DFT results

Ba2SrCaTi4O12 in I4/mmm / PBEsol (remark: doubtful) / hole eff. mass (directional harmonic avg.) 1.093 m_0